Computed values

Task: estimate the r2SCAN meta-GGA result for P substituting for Si (site 2 of 6) in SnGeSi3 [R3m] (1 in 18) (remark: doubtful).
Answer: DOS within ~0.4 eV of E_F 0.129 states/eV per atom